Computed values

With binary-encounter-Bethe (BEB) theory on Hartree-Fock orbitals with an ωB97M-V threshold, we obtain for gaseous RuBr3 (name: ruthenium tribromide) (remark: not checked against measurements; Hartree-Fock's electronic state may differ from DFT's) a peak total electron-impact ionisation cross-section of 15.9 Å² and an electron energy at the peak of the ionisation cross section of 65 eV.
With DFT-r2SCAN, we obtain for S substituting for Ni at the coincidence interface of NiAl(110) with bcc Ta(110) (A = 0.70 nm² per solute, coincidence lattice of 2:3 surface meshes, azimuthal rotation 0°, Ta strained by 0.1% and 0.1%) (remark: not checked against measurements; an idealized interface, with no sites tried inside the Ta; the conductor would break within itself first) a free-surface segregation energy from a substitutional site in bulk NiAl (negative if bound) (solute on the Ta fracture surface) of -5.23 eV.
Calculations on ZB AlN containing 4.17% calcium and 2.08% vanadium (cation basis) (σ = 0, single SQS configuration, Al45Ca2VN48) with DFT-r2SCAN (remark: not checked against measurements) yield a cell parameter a of 4.408 Å.
With HISS, we obtain for a Te-on-O substitution in monoclinic zirconia [P21/c, no. 14] (at the O site with 3 Zr neighbors (average distance 2.09 Å), spin moment 1 μB in the +3 charge state and 0 μB in the +2 charge state, with the +3 charge state in a metastable structure) (remark: it has rearranged away from the named sites; one charge is never the lowest (negative U); such values missed their lab check) a relaxation energy in charge state +3, from the equilibrium geometry of charge state +2 of 0.97 eV, a Huang–Rhys factor for lattice relaxation after the charge-state change +2 → +3, evaluated in charge state +3 of 24, an energy of the effective phonon mode at charge +3, 1D configuration coordinate for the +3/+2 transition of 33 meV, a relaxation energy in charge state +2, from the equilibrium geometry of charge state +3 of 1.08 eV, a Huang–Rhys factor for lattice relaxation after the charge-state change +3 → +2, evaluated in charge state +2 of 27 and an energy of the effective phonon mode at charge +2, 1D configuration coordinate for the +3/+2 transition of 35 meV.
With collision-limit rate theory on r2SCAN-D4//ωB97X-D3(BJ), we obtain for the gas-phase reaction between SiH2I2 and CH3 yielding SiH2I and CH3I by abstraction (remark: no saddle was found, and the real rate may be far lower; a second search found a slower path, over a saddle) an upper limit to log₁₀ k at 100 °C (high-pressure limit, k in cm³ molecule⁻¹ s⁻¹) of -18.6, an upper limit to log₁₀ k at 200 °C (high-pressure limit, k in cm³ molecule⁻¹ s⁻¹) of -16.5, an upper limit to log₁₀ k at 300 °C (high-pressure limit, k in cm³ molecule⁻¹ s⁻¹) of -15.2 and an upper limit to log₁₀ k at 400 °C (high-pressure limit, k in cm³ molecule⁻¹ s⁻¹) of -14.2.
Calculations on the isolated neutral He–Li diatomic system (lowest state found, referenced to the free atoms) with scalar-relativistic PBE0 (remark: not checked against measurements) yield an interaction energy ΔE_int at 0.25 Å of 137.5 eV, an interaction energy ΔE_int at 0.3 Å of 101.6 eV, an interaction energy ΔE_int at 0.35 Å of 77.32 eV, an interaction energy ΔE_int at 0.4 Å of 59.83 eV, an interaction energy ΔE_int at 0.45 Å of 46.68 eV and an interaction energy ΔE_int at 0.5 Å of 36.55 eV.
Calculations on Ru_ad on Al/Ru-terminated Ru2Al3(103) (Os2Al3 prototype) (ideal surface with the energetically preferred termination) with RPBE (remark: not checked against measurements; uses lower magnetic states in which it wasn't relaxed) yield an effective formation energy at 300 °C relative to the stoichiometric bulk crystal of 0.75 eV.
With DFT-PBEsol, we obtain for Al1 Hf1 Pt1 [P-62c, no. 190] (r2SCAN lattice parameters and atomic positions) a vF (Fermi-surface average) of 2.45 ×10⁵ m/s.
Calculations on the surface reaction CH2CH* + O* ⟶ CH2C* + OH* on the Mo(321) slab with harmonic transition-state theory on r2SCAN+rVV10//rev-vdW-DF2 (remark: the same calculation in rev-vdW-DF2 missed its lab check on barriers) yield a log10 of the forward reaction rate per site in s⁻¹ at unit coverages and 200 °C of 1.3, a log10 of the forward reaction rate per site in s⁻¹ at unit coverages and 300 °C of 3.4, a log10 of the forward reaction rate per site in s⁻¹ at unit coverages and 400 °C of 4.9 and a log10 of the backward rate constant in site⁻¹ s⁻¹ at 300 °C and unit coverages of 5.3.
Calculations on an O atom (in CO2; bonded to C, and to Hf of the surface; one of 2 alike) of reacted CO2 (turned into CHO3 (with OH from the slab, on Hf)) on hydroxylated monoclinic HfO2(-111), with 2.3 terminal OH and 2.3 bridging OH per nm² (coverage 0.76 per nm²) with HSE06 ΔSCF on r2SCAN+rVV10 geometries (remark: not checked against measurements; other products may be lower) yield an O 1s binding energy shift relative to O bonded to C in gas-phase CO2 of -4.08 eV.
Calculations on the third transition state in the aqueous cleavage of the Si-Si bond of Si(OH)3-SiH3 (a cluster model of silicon) by water (helped by NH3) (3 further explicit waters, etchant at 1 mol/L, associative path; at this point: H transfer) with ωB97M-V/SMD//B3LYP-D4 yield an intrinsic atomic orbital (IAO) charge on the Si center of 1.91 e and a leaving Si atom charge (IAO) of -0.05 e.
With DD-r2SCAN, we obtain for a F-on-C substitution paired with a Si vacancy defect in 4H-silicon carbide [P63mc, no. 186] (on the hexagonal site of Si and the quasi-cubic site of C, magnetic moment 1 μB at charge -2 and 0 μB at charge -3, metastable configuration at charge -3) (remark: such barriers missed their lab check, and real ones can be far lower) a classical thermal barrier for electron capture from the 1D configuration-coordinate model, starting charge state -2 of 0.00 eV and a non-radiative electron-capture barrier by Marcus theory, starting from charge state -2 of 0.00 eV.
Calculations on the transition state of the gas-phase reaction Hf(N(CH3)2)3Cp + HOSiH2OSiH2OH → Hf(OSiH2OSiH2OH)(N(CH3)2)2Cp + HN(CH3)2 (singlet path; second reactant: a molecular model of a pair of neighbouring silanols; surface modeled: silica) with ωB97X-D3(BJ) yield a breaking Hf–N bond length of 2.14 Å, a Mayer bond index of the breaking Hf···N bond of 0.81, a breaking H–O bond length of 1.02 Å, a Mayer bond index of the breaking H···O bond of 0.75, a forming Hf–O bond length of 2.98 Å and a Mayer bond order of the forming Hf-O bond of 0.23.
With transition-state theory on rev-vdW-DF2//r2SCAN+rVV10, we obtain for the reaction MoCl5 → MoCl5* (between the inhibitors) at a full inhibitor layer of hexanethiol (bound by HexSH → C6H13S* + ½ H2; 6.1 per nm²), less one molecule per cell, on bare tungsten(110) (in-plane cell area 1.48 nm², pressure of the gas 10 Pa) (remark: not checked against measurements; each molecule is taken to wait as the bound ion; from a constrained structure, not a true saddle; the adsorbed precursor is ionized, so this holds only at about one per cell; the inhibitors move aside, over an unknown barrier; the reference layer relaxed to a lower form; the top may be a constrained point on the way into the layer; with estimated vibrations) an Arrhenius activation energy Ea with the adsorbed state as initial state, T = 400 °C of 1.53 eV and a base-10 logarithm of the unimolecular rate constant from the adsorbed state in s⁻¹ at 400 °C of 0.7.
Calculations on an O atom (bonded to 2 Si at 1.63 to 1.67 Å with an angle of 138°; 3.7 Å from the defect's centre; 0.8 Å into the amorphous SiO2 from the interface) at a Si dangling bond (backed by three Si, a centre of the Pb family) (charge -1; 0.4 Å into the Si from the interface) in a stack of SiO2 on Si(111) with HSE06 ΔSCF (remark: atoms' shifts narrowly missed their lab check; one small model of the interface) yield a ΔEB(O 1s) relative to the same atom in the defect-free system of -0.48 eV.
With B3LYP-D4/C-PCM, we obtain for the second transition state in the aqueous cleavage of the Si-Cl bond of Si(OSiH3)2(OH)-Cl (a cluster model of SiO2 with leftover Cl) by HF (3 further explicit waters, etchant at 1 mol/L, associative path; at this point: Si-Cl breaks) a length of the Si–Cl bond to the leaving group of 2.600 Å and a magnitude of the imaginary vibrational frequency of 42 cm⁻¹.
With LAK on r2SCAN geometries, we obtain for an O atom (bonded to 2 In and 2 Zn; 2.37 Å from the defect) at an O vacancy (charge +2; the missing O was bonded to 2 In and 1 Zn; nearest metals In at 2.2 Å, Zn at 2.4 Å, In at 2.4 Å, In at 3.1 Å and Zn at 3.2 Å) in amorphous phase of In-Ga-Zn-O with 2:1:1 cation stoichiometry (remark: such values missed their lab check; a learned potential made the glass) an oxygen-17 quadrupolar coupling C_Q of 2.73 MHz.
Calculations on interstitial O in TiSi2 [Fddd] (with a the shortest axis and c the longest) with LAK + defect scattering theory (remark: not checked against measurements) yield an average residual resistivity per at.% over crystal directions, dilute limit of 15.5 μΩ cm per at.%.
With r2SCAN-D4//ωB97X-D3(BJ), we obtain for the gas-phase dissociation SiCl2I2 → SiClI2 + Cl (remark: not checked against measurements) a bond strength (BDE, 0 K) of 4.27 eV.
With r2SCAN-D4//ωB97X-D3(BJ), we obtain for H atom loss from gaseous CH2FCH2 to form C2H3F (parent molecule: 2-fluoroethyl radical) (remark: not checked against measurements) a bond strength (BDE, 0 K) of 1.55 eV.
With ωB97M-V/SMD//B3LYP-D4 with 12 explicit outer waters, we obtain for aqueous [Zn(C2H3N)(H2O)5]²⁺ (octahedral, singlet, ligand bound by 1 N; ligand, in any protonation state: acetonitrile) an intrinsic atomic orbital charge summed over the explicit outer waters of 0.49 e.
With PBEsol on r2SCAN+rVV10 geometries, we obtain for an unsupported (10-10) nanosheet of 6 cation layers taken from the wurtzite polymorph of ZnO (P6_3mc) (2 by 1 cell, each surface having taken up 1 NH3 for every 34 Å²) (remark: not checked against measurements; sensitive to the arrangement of H) an abs(E_vac(top face) − E_vac(bottom face)) of 0.02 eV.
Calculations on gaseous TaEtCl2⁻ (doublet, anion of: dichloro(ethyl)tantalum) with ωB97X-D3(BJ) (remark: a ground state's spin is unsure) yield a Ta–C distance (center to ligand) of 2.167 Å, a shortest centre–ligand Ta–Cl bond distance of 2.335 Å, a center-to-ligand d_max(Ta–Cl) of 2.380 Å, a minimum C-Ta-Cl angle of 92 deg, a largest C–Ta–Cl bond angle of 122 deg and a Cl–Ta–Cl angle of 147 deg.
With DFT-HSE06, we obtain for a F-on-O substitution in rhombohedral barium titanate [R3m, no. 160] (remark: a further charge may be stable; this method missed its lab check) a maximum stable charge state, q_max of 1 e and a lowest charge state that is stable of 0.00 e.
With r2SCAN on r2SCAN+rVV10 geometries, we obtain for a Cl atom (bonded to In, and to Zn of the surface) of intact adsorbed InCl3 on bare amorphous InGaZnO4 (coverage 0.86 per nm²) (remark: one small patch, and a learned potential made the glass) a ground-state Bader charge of Cl of -0.60 e, a Cl Bader charge (core-hole state, incl. hole charge) of 0.06 e and a gain in QTAIM electron population of the adsorbate due to the core hole (exaggerates the charge transfer) of 0.25.
Calculations on monoclinic niobium ditelluride (r2SCAN-optimized geometry with lattice parameters b < c < a) with DFT-PBEsol (remark: without dispersion, so weakly bound layers or chains may lie too far apart) yield a ρ·λ (constant-MFP model, with ρ taken as 3/Tr σ) of 41.9 ×10⁻¹⁶ Ω m².
Calculations on Ta_Si in CoSi2(111) (Si-terminated, top-plane site) (Ta displaced from the lattice site after relaxation) with BEEF-vdW on rescaled rev-vdW-DF2 geometries (remark: the same calculation in rev-vdW-DF2 missed its lab check on pure metals; the thin clean slab is slightly more stable with its upper planes slid) yield an E_f(Ta_Si) with respect to solid Ta and Si of 0.70 eV and an impurity segregation energy, E(this site) − E(same site type 6.1 Å deep) of 0.13 eV.
With scalar-relativistic ωB97M-V, we obtain for the isolated neutral Ar–Pt diatomic system (lowest state found, referenced to the free atoms) (remark: not checked against measurements) an interaction energy ΔE_int at 0.7 Å of 636.7 eV, an interaction energy ΔE_int at 0.8 Å of 379.7 eV and an interaction energy ΔE_int at 0.9 Å of 229.8 eV.
Calculations on wurtzite GaN with La on 8.33% of the cation sites ((0001) film at +1% biaxial strain, one quasi-random Ga44La4N48 cell, uniform polarization reversal through the layered hexagonal structure) with r2SCAN+rVV10 yield an anion switching displacement relative to the cations (mean) of 1.235 Å and an effective charge of an anion over its travel of -3.01 e.
Calculations on InCl3 adsorbed on bare Ge(100), with buckled dimers (p(2×2)) (coverage 0.78 per nm², reacted: split into In (unbound) and 3 × Cl (on Ge), 3 In-Cl bonds opened) with HSE06-D3//r2SCAN+rVV10 (remark: the same calculation in r2SCAN+rVV10 missed its lab check; counts from the monomer, though the vapour can be largely dimers; other products may be lower) yield an energy change on reactive adsorption of the gas-phase molecule (negative if exothermic) of -3.29 eV.
Calculations on a substitutional Zn atom in cubic diamond (carbon) (most favourable atomic arrangement for each defect charge) with DFT-HSE06 (remark: the spin is unsure) yield a relaxation volume ΔV_rel of the 0 charge state of 10.0 Å3, a minimum dE_f/dε over defect orientations for biaxial tensile strain in the (001) plane, charge state 0 of -567 meV/%, a largest (most positive or least negative) strain derivative of the formation energy among defect orientations, (001) biaxial tension, q = 0 of -488 meV/%, a strain derivative of the defect formation energy for uniaxial stress along [110] (tensile strain positive), charge state 0, minimum over defect orientations of -342 meV/% and a strain derivative of the defect formation energy for uniaxial stress along [110] (tensile strain positive), charge state 0, maximum over defect orientations of -219 meV/%.
Calculations on interstitial F next to interstitial H in bixbyite In2O3 [Ia-3] (charge +1, spin 1/2, about C1 symmetry, nucleus: O with 4 In at 2.22 to 2.27 Å and 1 O at 2.45 Å, with the most spin) with r2SCAN on HSE06 geometries (remark: the defect's images may have set the spin's place) yield an e²qQ/h for ¹⁷O of -6.80 MHz and a ∫(ρ↑ − ρ↓) dV over the atom's Voronoi cell of 0.373 electrons.